{"formula": "monoclinic ZrO₂(1̄11) hydroxylated to 4.5 bridged OH groups/nm²", "case": "F atom (bonded to Si) of intact adsorbed SiF4, coverage = 0.75/nm2", "xc": "PBEsol ΔSCF on r2SCAN+rVV10 geometries", "remark": "not checked against measurements; a bond of the surface opens", "core-level F 1s binding-energy shift (relative to F bonded to Si in gaseous SiF4) [eV]": -4.42}
{"formula": "bare m-HfO₂(001) surface", "case": "F atom (bonded to Mo; F-Mo 1.81 Å; one of 2 alike) of intact adsorbed MoF6, coverage = 0.95/nm2", "xc": "HSE06 ΔSCF on r2SCAN+rVV10 geometries", "remark": "not checked against measurements; the surface is metastable, as it has a lower form; partly dissociated, with a bond stretched by over 18%; at best metastable, as a reacted form is lower; a bond of the surface opens; less sure, as electrons probably drifted into a level that the hole pulls down", "core-level F 1s binding-energy shift (relative to F bonded to Mo in gaseous MoF6) [eV]": -1.81}
{"formula": "Ir(111)-(2×2) with 0.25 ML of O in fcc sites", "case": "F atom (bonded to C; one of 5 alike) of intact adsorbed hexafluorobutadiene, coverage = 0.98/nm2", "xc": "PBEsol ΔSCF on r2SCAN+rVV10 geometries", "remark": "not checked against measurements; at best metastable, as a reacted form is lower; a bond of the surface opens", "core-level F 1s binding-energy shift (relative to F bonded to C in gaseous C4F6, a mean over 5 such atoms, after adding the adsorbate-free surface's work function) [eV]": -2.56}
{"formula": "bare a-Al₂O₃", "case": "F atom (bonded to Al of the surface) of reacted CF2 (split into CF (on Al and O) and F (on Al)), coverage = 0.90/nm2", "xc": "HSE06 ΔSCF on r2SCAN+rVV10 geometries", "remark": "not checked against measurements; one small patch, and a learned potential made the glass; other products may be lower", "core-level F 1s binding-energy shift (relative to F bonded to C in gaseous CF2) [eV]": -5.29}
{"formula": "clean (101̄0)-oriented GaN surface", "case": "F atom (bonded to Mo; F-Mo 1.85 Å) of intact adsorbed MoF6, coverage = 1.01/nm2", "xc": "PBEsol ΔSCF on r2SCAN+rVV10 geometries", "remark": "not checked against measurements; less sure, as electrons probably drifted into a level that the hole pulls down", "core-level F 1s binding-energy shift (relative to F bonded to Mo in gaseous MoF6) [eV]": -3.95}
{"formula": "NH-terminated TiN(111) (1 ML of NH on the sites of the next N layer)", "case": "F atom (in F5W; bonded to W; accepting 2 H bonds from N; one of 4 alike) of the adsorbed product of the step N-H* + WF6 → N-WF5* + HF, coverage = 1.08/nm2", "xc": "RPBE ΔSCF on r2SCAN+rVV10 geometries", "remark": "not checked against measurements; an idealized termination; the product may have lower forms", "core-level F 1s binding-energy shift (relative to F bonded to W in gaseous WF6, after adding the adsorbate-free surface's work function) [eV]": -5.87}
{"formula": "adsorbate-free Co(0001)", "case": "F atom (bonded to 3 Co of the surface; one of 2 alike) of reacted SF4 (split into F2S (on Co) and 2 × F (on Co)), coverage = 1.19/nm2", "xc": "RPBE ΔSCF on r2SCAN+rVV10 geometries", "remark": "not checked against measurements; other products may be lower", "core-level F 1s binding-energy shift (relative to F bonded to S in gaseous SF4, a mean over 4 such atoms, after adding the adsorbate-free surface's work function) [eV]": -5.18}
{"formula": "bare a-InGaZnO₄", "case": "F atom (in C5HF6O2; bonded to C; one of 6 alike) of reacted hexafluoroacetylacetone (enol) (split into C5HF6O2 (on In and Zn) and H (on O)), coverage = 0.86/nm2", "xc": "HSE06 ΔSCF on r2SCAN+rVV10 geometries", "remark": "not checked against measurements; one small patch, and a learned potential made the glass; other products may be lower", "core-level F 1s binding-energy shift (relative to F bonded to C in gaseous Hhfac, a mean over 6 such atoms) [eV]": -0.64}